DFT results

Co<sub>2</sub>NbSn (Fm-3m) | r²SCAN | K<sub>0</sub> 188 GPa
CoIn<sub>8</sub> (P-62m) | r²SCAN | K<sub>0</sub> 48 GPa
NiNb3S6 (P6322) | r²SCAN | K<sub>0</sub> 88 GPa
HfVAs (Pnma) | r²SCAN | K<sub>0</sub> 137 GPa
Rb<sub>2</sub>S<sub>2</sub>TeTi (Cmcm) | r2SCAN+rVV10 | K<sub>0</sub> 26 GPa
Ba2AuIn5 (Cmcm) | r²SCAN | K<sub>0</sub> 41 GPa
CaGa (Cmcm) | r2SCAN+rVV10 | K<sub>0</sub> 40 GPa
Ti2VPd (P4/mmm) | GGA-PBEsol | K<sub>0</sub> 164 GPa
Ba<sub>2</sub>InTe<sub>5</sub>Y (Cmc2<sub>1</sub>) | r²SCAN | K<sub>0</sub> 30 GPa
La<sub>3</sub>P<sub>4</sub>Rh<sub>4</sub> (Immm) | r²SCAN | K<sub>0</sub> 137 GPa
As<sub>7</sub>BiGa<sub>8</sub> (F-43m) | r²SCAN | K<sub>0</sub> 67 GPa
NiS<sub>6</sub>V<sub>3</sub> (P-1) | r²SCAN | K<sub>0</sub> 65 GPa
Au<sub>2</sub>Si<sub>2</sub>Y (I4/mmm) | r²SCAN | K<sub>0</sub> 127 GPa
double perovskite Ba<sub>2</sub>InNbO<sub>6</sub> | r²SCAN | K<sub>0</sub> 157 GPa
OTeTh (P4/nmm) | r2SCAN+rVV10 | K<sub>0</sub> 86 GPa
6H-BaO<sub>3</sub>Ru (P6<sub>3</sub>/mmc) | r²SCAN | K<sub>0</sub> 146 GPa